Calculated properties

Calculations on a neutral Ga vacancy in Ru4Zn2GaGe (space group P4/mmm) (32-atom cell) with HSE06 yield a D(E) averaged from about 0.4 eV below to about 0.4 eV above EF of 0.854 states/eV per atom.
Calculations on Mo3TaSe7Te (space group No. 1) with r2SCAN+D3(BJ)-ATM+SOC yield a D(E) averaged from about 0.4 eV below to about 0.4 eV above EF of 0.317 states/eV per atom.
With r²SCAN, we obtain for PdNbZr2 (space group No. 123) a D(E) averaged from about 0.4 eV below to about 0.4 eV above EF of 0.879 states/eV per atom.
With HSE06, we obtain for a Cd_Ga center in Ga3In2NiY3 (space group No. 157) (site fraction 1/9) a D(E) averaged from about 0.4 eV below to about 0.4 eV above EF of 0.280 states/eV per atom.